{"compound": "ordered Ba0.5Ca0.5F2", "space_group": "I41/amd, No. 141", "method": "r2SCAN", "r2SCAN gap without SOC [eV]": 7.38}